Task: estimate the HISS result for a Si dangling bond (backed by three C) near the interface of SiO2 on the polar faces of 4H-SiC (model 3) (0.6 Å into the 4H-SiC from interface 1, the Si face, (0001), of 4H-SiC against SiO2, total charge 0, reaction: Si• + H2O → Si-OH + H) (remark: one path at one site in one model; the released atom ends up bonded, not free; the top is that of the reactants' approach, before the bond breaks; not checked against measurements).
Answer: E_a (forward) 0.25 eV and E_a,rev 2.85 eV